Simulation summary

Formula & Space group & System & Method & Remark & Result \\
\hline
HfZrO4 & Pc & C on O's site next to interstitial H, on the O site with 2 Hf + 1 Zr neighbours at a mean 2.11 Å, net spin 1 μB at charge 0 and 0 μB at charge -1, in a metastable form at charge -1 & HISS & one charge is never the lowest (negative U) & mass-weighted atomic displacement between the relaxed 0 and -1 charge states 2.71 amu^½ Å; maximum atomic displacement between charge states 0 and -1 0.37 Å \\
monoclinic ZrO$_{2}$ & P2$_{1}$/c, #14 & point defect N$_{O}$, oxygen site having 3 zirconium neighbours, mean distance 2.09 Å, excess of spin-up over spin-down worth 0 μB at charge +3 and 1 μB at charge +2, charge +3 relaxed to a metastable form & DD-r2SCAN & one charge is never the lowest (negative U); a lower electronic state was found & mass-weighted atomic displacement between the relaxed +3 and +2 charge states 2.44 amu^½ Å; maximum atomic displacement between charge states +3 and +2 0.25 Å \\
zinc-blende InP & F$\bar{4}$3m, #216 & point defect Ge$_{P}$, net spin moment: 1 μB for charge 0, 0 μB for charge -1 & HISS & - & mass-weighted atomic displacement between the relaxed 0 and -1 charge states 2.61 amu^½ Å; maximum atomic displacement between charge states 0 and -1 0.13 Å \\
sinoite (Si$_{2}$N$_{2}$O) & - & point defect B$_{Si}$, net spin moment: 2 μB for charge +1, 1 μB for charge 0 & r²SCAN & one charge would lose its carrier to a band & mass-weighted atomic displacement between the relaxed +1 and 0 charge states 1.00 amu^½ Å; maximum atomic displacement between charge states +1 and 0 0.10 Å \\
4H-SiC & P6$_{3}$mc, #186 & Cl$_{C}$–V$_{Si}$, hk configuration, Si(h) and C(k) sites, total magnetic moment 1 μ_B for q = +2 and 2 μ_B for q = +1 & HISS & the spin is unsure; may be a broken-symmetry spin state & mass-weighted atomic displacement between the relaxed +2 and +1 charge states 0.95 amu^½ Å; maximum atomic displacement between charge states +2 and +1 0.13 Å \\
wurtzite GaN & - & As$_{N}$–N$_{i}$, net spin moment: 1 μB for charge 0, 0 μB for charge -1 & DD-r2SCAN & the pair isn't bound at some charges & mass-weighted atomic displacement between the relaxed 0 and -1 charge states 2.36 amu^½ Å; maximum atomic displacement between charge states 0 and -1 0.19 Å \\
rutile SnO$_{2}$ & - & point defect Mg$_{Sn}$, net spin moment: 2 μB for charge 0, 1 μB for charge -1 & HISS & - & mass-weighted atomic displacement between the relaxed 0 and -1 charge states 3.24 amu^½ Å; maximum atomic displacement between charge states 0 and -1 0.19 Å \\
anatase TiO2 & I41/amd & N on O's site, net spin 1 μB at charge +2 and 0 μB at charge +1, in a metastable form at charge +1 & r²SCAN & one charge is never the lowest (negative U); it has rearranged away from the named sites & mass-weighted atomic displacement between the relaxed +2 and +1 charge states 4.34 amu^½ Å; maximum atomic displacement between charge states +2 and +1 0.64 Å \\
alpha-quartz SiO2 & P3221 & S on O's site next to Zr on Si's site, net spin 1 μB at charge +1 and 0 μB at charge 0 & r²SCAN & it has rearranged away from the named sites & mass-weighted atomic displacement between the relaxed +1 and 0 charge states 8.40 amu^½ Å; maximum atomic displacement between charge states +1 and 0 0.72 Å \\
zinc-blende GaAs & F-43m & Sn on As's site, net spin 1 μB at charge 0 and 0 μB at charge -1 & HISS & - & mass-weighted atomic displacement between the relaxed 0 and -1 charge states 2.03 amu^½ Å; maximum atomic displacement between charge states 0 and -1 0.11 Å \\
InGaZnO$_{4}$ & P2/m, #10 & Hf$_{In}$–F$_{i}$, cations ordered, In site, first shell of 6 O with mean distance 2.19 Å, m$_{tot}$ = 1 μB at q = +1 and 0 μB at q = 0, metastable (not lowest-energy) state at q = 0 & HSE06 & - & mass-weighted atomic displacement between the relaxed +1 and 0 charge states 3.72 amu^½ Å; maximum atomic displacement between charge states +1 and 0 0.22 Å \\
monoclinic HfO2 & P21/c & Ti on Hf's site next to interstitial H, net spin 0 μB at charge -1 and 1 μB at charge -2, in a metastable form at charge -2 & r²SCAN & one charge is never the lowest (negative U); the pair isn't bound at some charges & mass-weighted atomic displacement between the relaxed -1 and -2 charge states 2.13 amu^½ Å; maximum atomic displacement between charge states -1 and -2 0.41 Å \\
diamond cubic Si & - & B$_{Si}$–S$_{Si}$, net spin moment: 0 μB for charge +1, 1 μB for charge 0 & HISS & - & mass-weighted atomic displacement between the relaxed +1 and 0 charge states 0.79 amu^½ Å; maximum atomic displacement between charge states +1 and 0 0.07 Å \\
interstitial O near the interfaces of the Hf$_{0.5}$Zr$_{0.5}$O$_{2}$/SiO$_{2}$ stack on Si(001) & - & 0.7 Å into the amorphous SiO2 from interface 2, the first interface of SiO2 with Hf0.5Zr0.5O2, bonded to 1 Hf + 2 Zr at charge 0, bonded to 1 Hf + 2 Si at charge -2 & HSE06 & one site in one model; one charge is only metastable; the defect moves or rebonds away from this site; its depth differs with its charge; this method missed its lab check; includes rebonding & ΔQ between the relaxed geometries of charge states 0 and -2 23.4 amu^½ Å \\
zincite (ZnO) & - & Ag$_{Zn}$–V$_{O}$, net spin moment: 0 μB for charge +1, 1 μB for charge 0 & HSE06 & one charge is never the lowest (negative U) & mass-weighted atomic displacement between the relaxed +1 and 0 charge states 6.49 amu^½ Å; maximum atomic displacement between charge states +1 and 0 0.39 Å \\
interstitial O near the interface of amorphous Al2O3 on amorphous In3GaZn2O8 & - & 1.4 Å into the amorphous Al2O3 from interface 2, bonded to 1 Al + 2 O at charge +2, bonded to 3 Al + 1 In at charge -2 & HSE06 & one site in one model; includes a wider rearrangement of the stack; this method missed its lab check; includes rebonding & ΔQ between the relaxed geometries of charge states 0 and -2 12.9 amu^½ Å \\